First-principles data

compound & space group & method & density [g/cm³] & energy above competing phases [meV/atom] & cohesive energy [eV/atom] & states at Fermi level [per eV per atom] \\
\hline
cubic ScFeCo$_2$ & Fm-3m & DFT (r2SCAN) & 6.85 & 72 & 4.72 & 0.26 \\
orthorhombic LiSc$_5$Zr$_3$N$_9$ & Imm2 & DFT (r2SCAN) & 5.07 & 20 & 6.55 & 0.10 \\